When an O vacancy with added 2 H near the interface of amorphous SiO$_2$ on amorphous InGaZnO$_4$ (model 2) (5.7 Å into the amorphous SiO2 from interface 1) is calculated with TASK (remark: one site in one model; a metastable level in HSE06; the passivant doesn't stay bonded at the defect; includes a wider rearrangement of the stack; its depth differs with its charge; the same calculation in HSE06 missed its lab check), the (+4/+2) charge transition level above the VBM of amorphous InGaZnO$_4$ is 1.38 eV.